{"compound": "individual sodium atom adsorbed on Si(111) whose outermost atoms are each terminated by one fluorine atom", "method": "transition-state theory on HSE06//r²SCAN+rVV10 with r²SCAN+rVV10's prefactor", "remark": "the same calculation in r2SCAN+rVV10 missed its lab check on barriers; the program warned about an electronic state; may depend on the cell and k-mesh; an idealized termination", "rate constant k_hop(25 °C) per path, easiest direction [s⁻¹]": 2.7e+09, "rate constant k_hop(100 °C) per path, easiest direction [s⁻¹]": 1.1e+10, "rate constant k_hop(250 °C) per path, easiest direction [s⁻¹]": 5.9e+10, "rate constant k_hop(400 °C) per path, easiest direction [s⁻¹]": 1.5e+11}